Simulation summary

Task: estimate the r²SCAN result for AlB2-type HfB2 in P6/mmm.
Answer: resistivity at 300 K 5.0 μΩ cm
Experiment gives it a resistivity of 10 μΩ cm.

Task: estimate the GGA-PBEsol result for hexagonal Sc3ZnAl3Ge2 in P-62m.
Answer: elastic constant C33 163.5 GPa, elastic constant C44 70.96 GPa, Poisson's ratio (Hill average) 0.241, longitudinal speed of sound in a polycrystal 6.194 km/s, transverse speed of sound in a polycrystal 3.620 km/s and elastic Debye temperature 462.5 K

Task: estimate the r²SCAN result for tetragonal PtS (at 6 gigapascals) (remark: without LO-TO splitting).
Answer: highest zone-center phonon 497 cm-1

Q: What does HSE give for orthorhombic Ta3WNi2 in Fmm2?
A: The volume is 15.0 Å³/atom.

Task: estimate the r²SCAN result for orthorhombic Nb3CuAu2Zn6 in Cmmm ([010] axis strained uniaxially by -1.2%).
Answer: lattice constant a 4.037 Å, lattice constant b 11.91 Å, lattice constant c 7.610 Å, density 10.24 g/cm³, mean distance to the nearest neighbour 2.684 Å and shortest distance from Cu to its first shell of neighbours 2.654 Å

Task: estimate the MACE-MPA-0 (machine-learned potential) result for anti-K2NiF4-type Sr4Sb2O.
Answer: volume 31.0 Å³/atom

Q: What does MACE-MPA-0 (machine-learned potential) give for ilmenite-type ZnSiO3 in R-3 (-2.25% uniaxial strain along [1-100], other dimensions held)?
A: The energy relative to the unstrained cell is 5.766 meV/atom and the uniaxial stress, positive in tension is -9.023 GPa.

Q: What does v2-sregTM give for trigonal Sr2CoZnO2Se2 in P3m1 (remark: not the ground state)?
A: The magnetic moment is 0.37 μB/atom.